DFT results

PBEsol gives silicon hopping between interstitial positions in C (space group #227) (path: the lowest for long-range travel, charge 0) (remark: a change of spin could lower the barrier; the same calculation in r2SCAN missed its lab check) a lowest principal value of the migration dipole tensor, P_saddle − ⟨P_ground⟩ with the ground state averaged over its orientations (positive when it dilates the lattice) of -39.5 eV, a ΔP2 (ΔP1 ≤ ΔP2 ≤ ΔP3), principal values of the saddle-point elastic dipole minus the orientation-averaged ground-state dipole, positive = expansive of 3.8 eV and a max. principal value of the migration dipole tensor, transition state minus orientational average of the ground state (> 0 for expansion) of 23.6 eV. RPBE gives Ga migration by the vacancy mechanism in C54 TiSi2 (space group Fddd) (path: the lowest for long-range travel along one line, on Ti's site, paired with a vacancy of Ti) (remark: not checked against measurements) a lowest principal value of the migration dipole tensor, P_saddle − ⟨P_ground⟩ with the ground state averaged over its orientations (positive when it dilates the lattice) of 2.4 eV, a ΔP2 (ΔP1 ≤ ΔP2 ≤ ΔP3), principal values of the saddle-point elastic dipole minus the orientation-averaged ground-state dipole, positive = expansive of 12.4 eV and a max. principal value of the migration dipole tensor, transition state minus orientational average of the ground state (> 0 for expansion) of 16.0 eV. PBEsol predicts that copper hopping between interstitial positions in rutile GeO2 (space group #136) (path: the lowest for long-range travel along one line, charge +2) (remark: the supercell may bias an open shell's anisotropy; not checked against measurements) has a lowest principal value of the migration dipole tensor, P_saddle − ⟨P_ground⟩ with the ground state averaged over its orientations (positive when it dilates the lattice) of -0.8 eV, a ΔP2 (ΔP1 ≤ ΔP2 ≤ ΔP3), principal values of the saddle-point elastic dipole minus the orientation-averaged ground-state dipole, positive = expansive of 0.6 eV and a max. principal value of the migration dipole tensor, transition state minus orientational average of the ground state (> 0 for expansion) of 0.6 eV. r2SCAN gives diffusion of the Ti(Mg)-V(Mg) complex in MgO (space group #225) (path: the lowest for long-range travel, charge 0) (remark: not checked against measurements) a lowest principal value of the migration dipole tensor, P_saddle − ⟨P_ground⟩ with the ground state averaged over its orientations (positive when it dilates the lattice) of 1.6 eV, a ΔP2 (ΔP1 ≤ ΔP2 ≤ ΔP3), principal values of the saddle-point elastic dipole minus the orientation-averaged ground-state dipole, positive = expansive of 5.8 eV and a max. principal value of the migration dipole tensor, transition state minus orientational average of the ground state (> 0 for expansion) of 18.2 eV. PBEsol gives diffusion of the F(O)-V(O) complex in monoclinic HfO2 (path: the lowest for long-range travel within one plane, charge +3) (remark: the pair may not be bound; a rival form or path lies close; not checked against measurements) a lowest principal value of the migration dipole tensor, P_saddle − ⟨P_ground⟩ with the ground state averaged over its orientations (positive when it dilates the lattice) of -8.5 eV, a ΔP2 (ΔP1 ≤ ΔP2 ≤ ΔP3), principal values of the saddle-point elastic dipole minus the orientation-averaged ground-state dipole, positive = expansive of -1.7 eV and a max. principal value of the migration dipole tensor, transition state minus orientational average of the ground state (> 0 for expansion) of 1.8 eV. HSE06 predicts that Ti migration by the interstitial mechanism in 4H-SiC (space group P63mc) (path: the lowest for long-range travel within one plane, charge +2) (remark: the supercell may bias an open shell's anisotropy; not checked against measurements) has a lowest principal value of the migration dipole tensor, P_saddle − ⟨P_ground⟩ with the ground state averaged over its orientations (positive when it dilates the lattice) of -10.5 eV, a ΔP2 (ΔP1 ≤ ΔP2 ≤ ΔP3), principal values of the saddle-point elastic dipole minus the orientation-averaged ground-state dipole, positive = expansive of 0.0 eV and a max. principal value of the migration dipole tensor, transition state minus orientational average of the ground state (> 0 for expansion) of 24.2 eV. r2SCAN predicts that magnesium hopping between interstitial positions in diamond cubic Si (space group #227) (path: the lowest for long-range travel, charge +2) (remark: this method missed its lab check) has a lowest principal value of the migration dipole tensor, P_saddle − ⟨P_ground⟩ with the ground state averaged over its orientations (positive when it dilates the lattice) of -1.8 eV, a ΔP2 (ΔP1 ≤ ΔP2 ≤ ΔP3), principal values of the saddle-point elastic dipole minus the orientation-averaged ground-state dipole, positive = expansive of 5.1 eV and a max. principal value of the migration dipole tensor, transition state minus orientational average of the ground state (> 0 for expansion) of 5.1 eV. r2SCAN gives arsenic hopping between interstitial positions in corundum (Al2O3) (path: the lowest for long-range travel, charge -1) (remark: not checked against measurements) a lowest principal value of the migration dipole tensor, P_saddle − ⟨P_ground⟩ with the ground state averaged over its orientations (positive when it dilates the lattice) of 0.1 eV, a ΔP2 (ΔP1 ≤ ΔP2 ≤ ΔP3), principal values of the saddle-point elastic dipole minus the orientation-averaged ground-state dipole, positive = expansive of 5.6 eV and a max. principal value of the migration dipole tensor, transition state minus orientational average of the ground state (> 0 for expansion) of 23.9 eV. PBEsol predicts that oxygen hopping between interstitial positions in CuAu-I ordered InGaAs2 (space group #115) (an ordered alloy, path: the lowest for long-range travel within one plane, charge 0) (remark: a rival form or path lies close; not checked against measurements) has a lowest principal value of the migration dipole tensor, P_saddle − ⟨P_ground⟩ with the ground state averaged over its orientations (positive when it dilates the lattice) of -2.4 eV, a ΔP2 (ΔP1 ≤ ΔP2 ≤ ΔP3), principal values of the saddle-point elastic dipole minus the orientation-averaged ground-state dipole, positive = expansive of 1.4 eV and a max. principal value of the migration dipole tensor, transition state minus orientational average of the ground state (> 0 for expansion) of 2.3 eV. PBEsol predicts that tin hopping between interstitial positions in cuprite (Cu2O) (path: the lowest for long-range travel, charge +2) (remark: a rival form or path lies close; not checked against measurements) has a lowest principal value of the migration dipole tensor, P_saddle − ⟨P_ground⟩ with the ground state averaged over its orientations (positive when it dilates the lattice) of -10.5 eV, a ΔP2 (ΔP1 ≤ ΔP2 ≤ ΔP3), principal values of the saddle-point elastic dipole minus the orientation-averaged ground-state dipole, positive = expansive of -9.7 eV and a max. principal value of the migration dipole tensor, transition state minus orientational average of the ground state (> 0 for expansion) of -2.5 eV. r2SCAN predicts that diffusion of the Mg(Al)-V(Al) complex in wurtzite AlN (space group #186) (path: the lowest for long-range travel within one plane, charge -4) (remark: the pair may not be bound; a rival form or path lies close; not checked against measurements) has a lowest principal value of the migration dipole tensor, P_saddle − ⟨P_ground⟩ with the ground state averaged over its orientations (positive when it dilates the lattice) of -12.5 eV, a ΔP2 (ΔP1 ≤ ΔP2 ≤ ΔP3), principal values of the saddle-point elastic dipole minus the orientation-averaged ground-state dipole, positive = expansive of -0.8 eV and a max. principal value of the migration dipole tensor, transition state minus orientational average of the ground state (> 0 for expansion) of 4.5 eV. PBEsol predicts that diffusion of the N(C)-V(C) complex in rocksalt TiC (space group #225) (path: the lowest for long-range travel) (remark: a rival form or path lies close; not checked against measurements) has a lowest principal value of the migration dipole tensor, P_saddle − ⟨P_ground⟩ with the ground state averaged over its orientations (positive when it dilates the lattice) of 4.1 eV, a ΔP2 (ΔP1 ≤ ΔP2 ≤ ΔP3), principal values of the saddle-point elastic dipole minus the orientation-averaged ground-state dipole, positive = expansive of 9.5 eV and a max. principal value of the migration dipole tensor, transition state minus orientational average of the ground state (> 0 for expansion) of 24.7 eV. r2SCAN gives manganese hopping between interstitial positions in HfZrO4 (space group #7) (an ordered alloy, path: the lowest for long-range travel along one line, charge 0) (remark: a change of spin could lower the barrier; a rival form or path lies close; the supercell may bias an open shell's anisotropy; not checked against measurements) a lowest principal value of the migration dipole tensor, P_saddle − ⟨P_ground⟩ with the ground state averaged over its orientations (positive when it dilates the lattice) of -0.9 eV, a ΔP2 (ΔP1 ≤ ΔP2 ≤ ΔP3), principal values of the saddle-point elastic dipole minus the orientation-averaged ground-state dipole, positive = expansive of 5.4 eV and a max. principal value of the migration dipole tensor, transition state minus orientational average of the ground state (> 0 for expansion) of 14.9 eV. r2SCAN predicts that hydrogen hopping between interstitial positions in fluorite-type CoSi2 (space group #225) (path: the lowest for long-range travel) (remark: not checked against measurements) has a lowest principal value of the migration dipole tensor, P_saddle − ⟨P_ground⟩ with the ground state averaged over its orientations (positive when it dilates the lattice) of -5.0 eV, a ΔP2 (ΔP1 ≤ ΔP2 ≤ ΔP3), principal values of the saddle-point elastic dipole minus the orientation-averaged ground-state dipole, positive = expansive of 1.6 eV and a max. principal value of the migration dipole tensor, transition state minus orientational average of the ground state (> 0 for expansion) of 7.8 eV. PBEsol predicts that magnesium hopping between interstitial positions in ZB GaAs (path: the lowest for long-range travel, charge +2) (remark: a rival form or path lies close; the same calculation in r2SCAN missed its lab check) has a lowest principal value of the migration dipole tensor, P_saddle − ⟨P_ground⟩ with the ground state averaged over its orientations (positive when it dilates the lattice) of -1.7 eV, a ΔP2 (ΔP1 ≤ ΔP2 ≤ ΔP3), principal values of the saddle-point elastic dipole minus the orientation-averaged ground-state dipole, positive = expansive of 3.1 eV and a max. principal value of the migration dipole tensor, transition state minus orientational average of the ground state (> 0 for expansion) of 3.1 eV. HSE06 gives diffusion of the N(O)-V(O) complex in baddeleyite (ZrO2) (path: the lowest for long-range travel within one plane, charge +1) (remark: a rival form or path lies close; not checked against measurements) a lowest principal value of the migration dipole tensor, P_saddle − ⟨P_ground⟩ with the ground state averaged over its orientations (positive when it dilates the lattice) of -5.6 eV, a ΔP2 (ΔP1 ≤ ΔP2 ≤ ΔP3), principal values of the saddle-point elastic dipole minus the orientation-averaged ground-state dipole, positive = expansive of 0.6 eV and a max. principal value of the migration dipole tensor, transition state minus orientational average of the ground state (> 0 for expansion) of 2.9 eV. PBEsol predicts that Al migration by the vacancy mechanism in Au (space group Fm-3m) (path: the lowest for long-range travel, on Au's site, paired with a vacancy of Au) (remark: a rival form or path lies close; this method missed its lab check) has a lowest principal value of the migration dipole tensor, P_saddle − ⟨P_ground⟩ with the ground state averaged over its orientations (positive when it dilates the lattice) of 1.1 eV, a ΔP2 (ΔP1 ≤ ΔP2 ≤ ΔP3), principal values of the saddle-point elastic dipole minus the orientation-averaged ground-state dipole, positive = expansive of 3.1 eV and a max. principal value of the migration dipole tensor, transition state minus orientational average of the ground state (> 0 for expansion) of 5.4 eV. HSE06 predicts that nitrogen hopping between interstitial positions in beta-Ga2O3 (path: the lowest for long-range travel along one line, charge +3) (remark: a rival form or path lies close; not checked against measurements) has a lowest principal value of the migration dipole tensor, P_saddle − ⟨P_ground⟩ with the ground state averaged over its orientations (positive when it dilates the lattice) of -3.7 eV, a ΔP2 (ΔP1 ≤ ΔP2 ≤ ΔP3), principal values of the saddle-point elastic dipole minus the orientation-averaged ground-state dipole, positive = expansive of -2.4 eV and a max. principal value of the migration dipole tensor, transition state minus orientational average of the ground state (> 0 for expansion) of 6.0 eV. HSE06 gives hydrogen hopping between interstitial positions in diamond-cubic Ge (path: the lowest for long-range travel, charge -1) (remark: the same calculation in r2SCAN missed its lab check) a lowest principal value of the migration dipole tensor, P_saddle − ⟨P_ground⟩ with the ground state averaged over its orientations (positive when it dilates the lattice) of -3.8 eV, a ΔP2 (ΔP1 ≤ ΔP2 ≤ ΔP3), principal values of the saddle-point elastic dipole minus the orientation-averaged ground-state dipole, positive = expansive of 1.9 eV and a max. principal value of the migration dipole tensor, transition state minus orientational average of the ground state (> 0 for expansion) of 1.9 eV. HSE06 predicts that arsenic hopping between interstitial positions in bixbyite In2O3 (path: the lowest for long-range travel, charge +3) (remark: a rival form or path lies close; not checked against measurements) has a lowest principal value of the migration dipole tensor, P_saddle − ⟨P_ground⟩ with the ground state averaged over its orientations (positive when it dilates the lattice) of -1.2 eV, a ΔP2 (ΔP1 ≤ ΔP2 ≤ ΔP3), principal values of the saddle-point elastic dipole minus the orientation-averaged ground-state dipole, positive = expansive of 7.6 eV and a max. principal value of the migration dipole tensor, transition state minus orientational average of the ground state (> 0 for expansion) of 9.9 eV. r2SCAN predicts that Re migration by the vacancy mechanism in α-Ti (space group P63/mmc) (path: the lowest for long-range travel within one plane, on Ti's site, paired with a vacancy of Ti) (remark: a rival form or path lies close; the same calculation in PBEsol missed its lab check) has a lowest principal value of the migration dipole tensor, P_saddle − ⟨P_ground⟩ with the ground state averaged over its orientations (positive when it dilates the lattice) of -4.8 eV, a ΔP2 (ΔP1 ≤ ΔP2 ≤ ΔP3), principal values of the saddle-point elastic dipole minus the orientation-averaged ground-state dipole, positive = expansive of -0.8 eV and a max. principal value of the migration dipole tensor, transition state minus orientational average of the ground state (> 0 for expansion) of 3.8 eV. PBEsol predicts that diffusion of the Ti(Co)-V(Co) complex in hcp Co (space group #194) (path: the lowest for long-range travel) (remark: a rival form or path lies close; the same calculation in RPBE missed its lab check) has a lowest principal value of the migration dipole tensor, P_saddle − ⟨P_ground⟩ with the ground state averaged over its orientations (positive when it dilates the lattice) of -2.6 eV, a ΔP2 (ΔP1 ≤ ΔP2 ≤ ΔP3), principal values of the saddle-point elastic dipole minus the orientation-averaged ground-state dipole, positive = expansive of 4.2 eV and a max. principal value of the migration dipole tensor, transition state minus orientational average of the ground state (> 0 for expansion) of 6.8 eV. r2SCAN gives diffusion of the W(Al)-V(Al) complex in Al (space group #225) (path: the lowest for long-range travel) (remark: the same calculation in PBEsol missed its lab check) a lowest principal value of the migration dipole tensor, P_saddle − ⟨P_ground⟩ with the ground state averaged over its orientations (positive when it dilates the lattice) of -5.2 eV, a ΔP2 (ΔP1 ≤ ΔP2 ≤ ΔP3), principal values of the saddle-point elastic dipole minus the orientation-averaged ground-state dipole, positive = expansive of 0.8 eV and a max. principal value of the migration dipole tensor, transition state minus orientational average of the ground state (> 0 for expansion) of 7.3 eV. PBEsol predicts that arsenic hopping between interstitial positions in β-Si3N4 (path: the lowest for long-range travel along one line, charge -1) (remark: not checked against measurements) has a lowest principal value of the migration dipole tensor, P_saddle − ⟨P_ground⟩ with the ground state averaged over its orientations (positive when it dilates the lattice) of -11.6 eV, a ΔP2 (ΔP1 ≤ ΔP2 ≤ ΔP3), principal values of the saddle-point elastic dipole minus the orientation-averaged ground-state dipole, positive = expansive of 1.0 eV and a max. principal value of the migration dipole tensor, transition state minus orientational average of the ground state (> 0 for expansion) of 3.9 eV. PBEsol gives phosphorus hopping between interstitial positions in zincblende SiGe (an ordered alloy, path: the lowest for long-range travel, charge -1) (remark: a rival form or path lies close; not checked against measurements) a lowest principal value of the migration dipole tensor, P_saddle − ⟨P_ground⟩ with the ground state averaged over its orientations (positive when it dilates the lattice) of -7.3 eV, a ΔP2 (ΔP1 ≤ ΔP2 ≤ ΔP3), principal values of the saddle-point elastic dipole minus the orientation-averaged ground-state dipole, positive = expansive of -2.6 eV and a max. principal value of the migration dipole tensor, transition state minus orientational average of the ground state (> 0 for expansion) of 11.0 eV. r2SCAN gives helium hopping between interstitial positions in zincite (ZnO) (path: the lowest for long-range travel along one line, charge 0) (remark: not checked against measurements) a lowest principal value of the migration dipole tensor, P_saddle − ⟨P_ground⟩ with the ground state averaged over its orientations (positive when it dilates the lattice) of -1.0 eV, a ΔP2 (ΔP1 ≤ ΔP2 ≤ ΔP3), principal values of the saddle-point elastic dipole minus the orientation-averaged ground-state dipole, positive = expansive of 3.0 eV and a max. principal value of the migration dipole tensor, transition state minus orientational average of the ground state (> 0 for expansion) of 3.0 eV. HSE06 gives diffusion of the Zr(La)-V(La) complex in A-La2O3 (path: the lowest for long-range travel within one plane, charge -2) (remark: a rival form or path lies close; not checked against measurements) a lowest principal value of the migration dipole tensor, P_saddle − ⟨P_ground⟩ with the ground state averaged over its orientations (positive when it dilates the lattice) of 4.3 eV, a ΔP2 (ΔP1 ≤ ΔP2 ≤ ΔP3), principal values of the saddle-point elastic dipole minus the orientation-averaged ground-state dipole, positive = expansive of 6.8 eV and a max. principal value of the migration dipole tensor, transition state minus orientational average of the ground state (> 0 for expansion) of 7.7 eV. RPBE gives diffusion of the Zn(Nb)-V(Nb) complex in body-centered cubic Nb (path: the lowest for long-range travel) (remark: an unconfirmed saddle; the same calculation in PBEsol missed its lab check) a lowest principal value of the migration dipole tensor, P_saddle − ⟨P_ground⟩ with the ground state averaged over its orientations (positive when it dilates the lattice) of -1.2 eV, a ΔP2 (ΔP1 ≤ ΔP2 ≤ ΔP3), principal values of the saddle-point elastic dipole minus the orientation-averaged ground-state dipole, positive = expansive of 3.9 eV and a max. principal value of the migration dipole tensor, transition state minus orientational average of the ground state (> 0 for expansion) of 3.9 eV. HSE06 gives Al migration by the interstitial mechanism in Si2N2O (space group Cmc21) (path: the lowest for long-range travel along one line, charge +1) (remark: not checked against measurements) a lowest principal value of the migration dipole tensor, P_saddle − ⟨P_ground⟩ with the ground state averaged over its orientations (positive when it dilates the lattice) of -7.5 eV, a ΔP2 (ΔP1 ≤ ΔP2 ≤ ΔP3), principal values of the saddle-point elastic dipole minus the orientation-averaged ground-state dipole, positive = expansive of -1.5 eV and a max. principal value of the migration dipole tensor, transition state minus orientational average of the ground state (> 0 for expansion) of 4.1 eV. PBEsol predicts that B migration by the vacancy mechanism in wurtzite GaN (space group P63mc) (path: the lowest for long-range travel, on Ga's site, paired with a vacancy of Ga, charge -3) (remark: a rival form or path lies close; not checked against measurements) has a lowest principal value of the migration dipole tensor, P_saddle − ⟨P_ground⟩ with the ground state averaged over its orientations (positive when it dilates the lattice) of 3.3 eV, a ΔP2 (ΔP1 ≤ ΔP2 ≤ ΔP3), principal values of the saddle-point elastic dipole minus the orientation-averaged ground-state dipole, positive = expansive of 7.2 eV and a max. principal value of the migration dipole tensor, transition state minus orientational average of the ground state (> 0 for expansion) of 13.5 eV. PBEsol predicts that Pd migration by the interstitial mechanism in α-quartz SiO2 (space group P3221) (path: the lowest for long-range travel along one line, charge 0) (remark: a rival form or path lies close; not checked against measurements) has a lowest principal value of the migration dipole tensor, P_saddle − ⟨P_ground⟩ with the ground state averaged over its orientations (positive when it dilates the lattice) of -3.5 eV, a ΔP2 (ΔP1 ≤ ΔP2 ≤ ΔP3), principal values of the saddle-point elastic dipole minus the orientation-averaged ground-state dipole, positive = expansive of 1.0 eV and a max. principal value of the migration dipole tensor, transition state minus orientational average of the ground state (> 0 for expansion) of 4.7 eV. PBEsol gives diffusion of the Al(Ni)-V(Ni) complex in fcc Ni (path: the lowest for long-range travel) (remark: a rival form or path lies close; the same calculation in RPBE missed its lab check) a lowest principal value of the migration dipole tensor, P_saddle − ⟨P_ground⟩ with the ground state averaged over its orientations (positive when it dilates the lattice) of -1.3 eV, a ΔP2 (ΔP1 ≤ ΔP2 ≤ ΔP3), principal values of the saddle-point elastic dipole minus the orientation-averaged ground-state dipole, positive = expansive of -0.1 eV and a max. principal value of the migration dipole tensor, transition state minus orientational average of the ground state (> 0 for expansion) of 8.4 eV.